crystal  symmetry  theory  remark  result
Al(100) contact to Si3Ge(110) [diamond structure (100)], lattice match 3  -  r2SCAN+rVV10 with HSE06 band edges  this method failed a lab check: a barrier's change between two metals on one substrate  φ_Bn 0.552 eV; φ_Bp 0.273 eV
Sc4Ga2O  I4/mmm  r²SCAN  -  K_0 94 GPa
F-43m TiPtSn(100) on Fd-3m Si(100), fit 2  -  r2SCAN+rVV10 with HSE06 band edges  -  VBO (TiPtSn − Si) -0.0980 eV; CBO (TiPtSn − Si) -0.00803 eV
interface between Nb(110) and corundum-type Al2O3(0001)  -  r2SCAN+rVV10  -  interlayer distance at the interface 2.06 Å
amorphous Al0.6Be0.4O1.3 on GaN  -  r2SCAN with hybrid band edges  a learned potential made the glass; this method failed a lab check: barrier for electrons  electron tunneling barrier 2.69 eV
Fm-3m NbN(100) on Pmn21 Cu2MgSiSe4(010)  -  r2SCAN+rVV10  -  shortest nearest-neighbor distance across the interface 1.90 Å; interfacial dipole energy -1.04 eV
Na(110)/Dy2O3(110) interface  -  r2SCAN+rVV10  -  shortest nearest-neighbor distance across the interface 2.19 Å; interfacial dipole energy 1.12 eV
AlAsP (P fraction 0.25)/Al0.1875Ga0.8125As0.5P0.5 heterostructure on AlAs0.75P0.25(001)  -  HSE06 + spin-orbit coupling  -  CBO (Al0.1875Ga0.8125As0.5P0.5 − AlAs0.75P0.25) 0.282 eV; VBO (AlAs0.75P0.25 − Al0.1875Ga0.8125As0.5P0.5) -0.388 eV; calculated band gap of AlAs0.75P0.25 2.00 eV; calculated band gap of Al0.1875Ga0.8125As0.5P0.5 1.89 eV
RbF(100)/monoclinic Al2O3(100) interface  -  r2SCAN+rVV10  -  work per unit area to separate the interface into two free surfaces 0.637 J/m²; shortest nearest-neighbor distance across the interface 1.88 Å; interfacial dipole energy -2.82 eV
Co2AlSi2(11-20)/Ga2AsP(100) [zincblende (110)] interface, lattice match 2  -  r2SCAN+rVV10  -  shortest nearest-neighbor distance across the interface 2.24 Å; interfacial dipole energy 0.355 eV
Al2Ti3O  #213  r²SCAN  -  K_0 158 GPa
bilayer with CH on top of PtTeSe  -  r2SCAN+rVV10  -  binding energy E_b 14.1 meV Å⁻²; van der Waals gap 2.74 Å; interface dipole potential step -0.204 eV
interface between Sn(100) and NaCl(110)  -  r2SCAN+rVV10 with HSE06 band edges  -  φ_Bn 3.13 eV
RbPrSe2(0001)/BiI3(0001) interface  -  r2SCAN+rVV10 with HSE06 band edges  4f levels left out  VBO (RbPrSe2 − BiI3) 2.67 eV; CBO (RbPrSe2 − BiI3) 3.18 eV
P-6m2 TaN(10-10) on I-42m Cu2HgSiTe4(001)  -  r2SCAN+rVV10  -  shortest nearest-neighbor distance across the interface 1.97 Å; interfacial dipole energy 0.781 eV
ZnSnAs2(100)/hexagonal CuAlO2(10-10) interface  -  r2SCAN+rVV10  -  work per unit area to separate the interface into two free surfaces 0.667 J/m²; shortest nearest-neighbor distance across the interface 2.18 Å; interfacial dipole energy 0.308 eV
Im-3m Fe(110) on I-43d Y2C3(110)  -  r2SCAN+rVV10  -  work per unit area to separate the interface into two free surfaces 2.51 J/m²; shortest nearest-neighbor distance across the interface 1.85 Å; work function of Fe minus that of Y2C3 1.86 eV
HfRu(111)/Ca2AsI(0001) interface  -  r2SCAN+rVV10  this method failed a lab check: work of separation  work per unit area to separate the interface into two free surfaces 1.02 J/m²
bilayer with GaTe on top of phosphorene  -  HSE06 with r2SCAN's spin-orbit shift  -  calculated band gap of phosphorene 1.55 eV; calculated band gap of GaTe 2.11 eV
interface between Tl(0001) and β-gallia-type Ga2O3(100)  -  r2SCAN+rVV10 with HSE06 band edges  -  φ_Bn 0.239 eV
SrO(100)/Bi2SiO5(110) interface  -  r2SCAN+rVV10 with HSE06 band edges  -  VBO (SrO − Bi2SiO5) 0.327 eV; CBO (SrO − Bi2SiO5) 1.36 eV
Lu2SiO5(10-1)/HfSiO4(100) interface  -  r2SCAN+rVV10  -  work per unit area to separate the interface into two free surfaces 1.11 J/m²; shortest nearest-neighbor distance across the interface 2.06 Å; interfacial dipole energy 0.0359 eV
SiGe (Ge fraction 0.0625)/SiGe (Ge fraction 0.71875) heterostructure on Si(001)  -  HSE06 + spin-orbit coupling  -  CBO (Si0.28125Ge0.71875 − Si0.9375Ge0.0625) 0.245 eV; VBO (Si0.9375Ge0.0625 − Si0.28125Ge0.71875) -0.688 eV; calculated band gap of Si0.9375Ge0.0625 1.07 eV; calculated band gap of Si0.28125Ge0.71875 0.630 eV
Li2MgGa  F-43m  r²SCAN  -  atomic volume 17.1 Å^3/atom